Simulation summary

- CuClI (P1), P1 order with 50% unlike pairs: LDA (remark: doubtful: it includes the strain energy of another functional's geometry) total energy minus that of the P-1 configuration in which 54% of pairs are unlike 15.91 meV atom⁻¹